Simulation summary

- Mo5Si3 [I4/mcm], (100)-oriented surface, outer planes as cut: Mo2/Si2/Mo2/Mo2Si2 at depths of 0.0/0.6/1.4/2.2 Å, axes: 9.7 × 9.7 × 4.9 Å: r²SCAN+rVV10//rev-vdW-DF2 (remark: not checked against measurements) work function 4.6 eV
- CuAl2 [I4/mcm], (110)-oriented surface, outer planes as cut: Cu2/Al/Al2/Al at depths of 0.0/0.8/2.1/3.5 Å, axes: 6.0 × 6.0 × 4.9 Å: RPBE//rev-vdW-DF2 (remark: not checked against measurements) work function 4.3 eV
- one layer of pseudomorphic Ir on Rh(111): RPBE (remark: the added element's arrangement is assumed) work function 5.4 eV
- Rh2Si [Pnma], (011) surface, outer planes as cut: Si2/Rh2/Rh2/Rh2 at depths of 0.0/0.1/1.1/1.4 Å, axes: 5.5 × 3.9 × 7.4 Å: optB88-vdW//rev-vdW-DF2 (remark: not checked against measurements) work function 4.9 eV
- Ti5Si3 [P6_3/mcm], (0001)-oriented surface, outer planes as cut: Ti3Si3/Ti2/Ti3Si3/Ti2 at depths of 0.0/1.3/2.6/3.8 Å: rev-vdW-DF2 (remark: not checked against measurements) work function 4.5 eV; vs measured: Ti5Si3 (P63/mcm): work function = 3.71 eV
- Co [P6_3/mmc], cleavage along a (0001) plane decorated with C interstitials, 4.78 C atoms/nm² (1 per 4 primitive surface cells), charge-neutral supercell, cleaved between atomic layers 1.98 Å apart, C on the relaxed cleavage surface: DFT (PBEsol) work function (of the face with C) 5.6 eV
- pseudomorphic Ta monolayer on W(110): RPBE (remark: the added element's arrangement is assumed) work function 4.6 eV
- Al [Fm-3m], cleavage along a (111) plane doped with V at Al sites, 3.63 V atoms/nm² (1 per 4 primitive surface cells), charge-neutral supercell, cleaved between atomic layers 2.30 Å apart, V on the relaxed cleavage surface: r2SCAN meta-GGA work function (of the face with V) 4.1 eV